Co₃NbB₂ (space group P6/mmm, #191) by PBEsol+DMFT -> maximum dynamically screened moment of a d shell in the paramagnetic state 0.100 μ_B, largest equal-time local magnetic moment of any d shell 1.711 μ_B, effective mass enhancement 1.257
AuNb₂C (space group P6₃/mmc, #194), (11-20) in-plane biaxial strain of +2% by PBEsol+DMFT -> maximum dynamically screened moment of a d shell in the paramagnetic state 0.056 μ_B, largest equal-time local magnetic moment of any d shell 1.697 μ_B, effective mass enhancement 1.077
CdMn3Se2Te2 (space group R3m), at 0.5 GPa by PBEsol+DMFT (remark: not the ground state) -> maximum dynamically screened moment of a d shell in the paramagnetic state 4.462 μ_B, largest equal-time local magnetic moment of any d shell 4.508 μ_B
Al₂PtCo₂Ti (space group Amm2, #38), in the TiCo₂NiAl₂ lattice by PBEsol+DMFT -> maximum dynamically screened moment of a d shell in the paramagnetic state 0.354 μ_B, largest equal-time local magnetic moment of any d shell 1.585 μ_B, effective mass enhancement 1.496
PtFe₃ (space group P2/m, #10) by PBEsol+DMFT -> maximum dynamically screened moment of a d shell in the paramagnetic state 2.295 μ_B, largest equal-time local magnetic moment of any d shell 2.632 μ_B
Al₄Pt₂CoTa (space group P4/mmm, #123) by PBEsol+DMFT -> maximum dynamically screened moment of a d shell in the paramagnetic state 0.420 μ_B, largest equal-time local magnetic moment of any d shell 1.478 μ_B, effective mass enhancement 1.396
Hg₃Ni₂Y₃ (space group P-62m, #189) by PBEsol+DMFT -> maximum dynamically screened moment of a d shell in the paramagnetic state 0.039 μ_B, largest equal-time local magnetic moment of any d shell 0.978 μ_B, effective mass enhancement 1.055
C11b AlCr₂, under an applied pressure of 6 GPa by PBEsol+DMFT -> maximum dynamically screened moment of a d shell in the paramagnetic state 0.258 μ_B, largest equal-time local magnetic moment of any d shell 1.931 μ_B, effective mass enhancement 1.317
Ti₂TaHfO₈ (space group C2/m, #12) by PBEsol+DMFT -> maximum dynamically screened moment of a d shell in the paramagnetic state 0.401 μ_B, largest equal-time local magnetic moment of any d shell 1.228 μ_B, effective mass enhancement 1.606
Ti3Co5Al4 (space group Pmm2), +4.5% biaxial strain in the (010) plane by PBEsol+DMFT -> maximum dynamically screened moment of a d shell in the paramagnetic state 0.303 μ_B, largest equal-time local magnetic moment of any d shell 1.678 μ_B
Ga₁₀NiLa₂ (space group I4/mmm, #139), (100) in-plane biaxial strain of +2% by PBEsol+DMFT -> maximum dynamically screened moment of a d shell in the paramagnetic state 0.039 μ_B, largest equal-time local magnetic moment of any d shell 0.985 μ_B, effective mass enhancement 1.042
CuAgCo₂ (space group I-4m2, #119) by PBEsol+DMFT -> maximum dynamically screened moment of a d shell in the paramagnetic state 1.118 μ_B, largest equal-time local magnetic moment of any d shell 1.702 μ_B, effective mass enhancement 3.320
Al₃NiFe₂ (space group P4/mmm, #123) by PBEsol+DMFT -> maximum dynamically screened moment of a d shell in the paramagnetic state 0.476 μ_B, largest equal-time local magnetic moment of any d shell 1.680 μ_B, effective mass enhancement 1.587
Pb2NbO4 (space group I4/mmm) by PBEsol+DMFT -> maximum dynamically screened moment of a d shell in the paramagnetic state 0.167 μ_B, largest equal-time local magnetic moment of any d shell 1.408 μ_B, effective mass enhancement 1.083
T′-lanthanum cuprate (space group I4/mmm, #139), shear strain of +3.6% between the [001] and [110] directions by PBEsol+DMFT -> maximum dynamically screened moment of a d shell in the paramagnetic state 0.151 μ_B, largest equal-time local magnetic moment of any d shell 0.726 μ_B, effective mass enhancement 1.441
NiCo₅Fe₂ (space group I4/mmm, #139), -3% uniaxial deformation along [001] by PBEsol+DMFT -> maximum dynamically screened moment of a d shell in the paramagnetic state 1.889 μ_B, largest equal-time local magnetic moment of any d shell 2.405 μ_B
Pt₃TiS₃Te₄Se (space group Cm, #8) by PBEsol+DMFT -> maximum dynamically screened moment of a d shell in the paramagnetic state 0.040 μ_B, largest equal-time local magnetic moment of any d shell 1.508 μ_B, effective mass enhancement 1.018
NiPd₂Mn (space group P4/mmm, #123) by PBEsol+DMFT (remark: not the ground state) -> maximum dynamically screened moment of a d shell in the paramagnetic state 3.926 μ_B, largest equal-time local magnetic moment of any d shell 4.022 μ_B
cubic BaFeO3 (space group Pm-3m), +2.4% uniaxial strain along [001] by PBEsol+DMFT -> maximum dynamically screened moment of a d shell in the paramagnetic state 3.822 μ_B, largest equal-time local magnetic moment of any d shell 3.975 μ_B
CuMn₃ (space group Pmmn, #59), -0.75% uniaxial deformation along [001] by PBEsol+DMFT -> maximum dynamically screened moment of a d shell in the paramagnetic state 1.007 μ_B, largest equal-time local magnetic moment of any d shell 2.309 μ_B, effective mass enhancement 2.109
RhRb₂CsO₄ (space group I-4m2, #119) by PBEsol+DMFT -> maximum dynamically screened moment of a d shell in the paramagnetic state 0.764 μ_B, largest equal-time local magnetic moment of any d shell 1.551 μ_B
MnTa₅ (space group Cmmm, #65), (001) in-plane biaxial strain of -4.5% by PBEsol+DMFT -> maximum dynamically screened moment of a d shell in the paramagnetic state 0.352 μ_B, largest equal-time local magnetic moment of any d shell 1.966 μ_B, effective mass enhancement 1.107
PtCo₈ (space group I4/mmm, #139), -0.5% uniaxial deformation along [110] by PBEsol+DMFT -> maximum dynamically screened moment of a d shell in the paramagnetic state 0.747 μ_B, largest equal-time local magnetic moment of any d shell 1.619 μ_B, effective mass enhancement 2.159
H₄MnAs₃NS₆ (space group R3, #146), (0001) in-plane biaxial strain of +2.25% by PBEsol+DMFT -> maximum dynamically screened moment of a d shell in the paramagnetic state 4.818 μ_B, largest equal-time local magnetic moment of any d shell 4.837 μ_B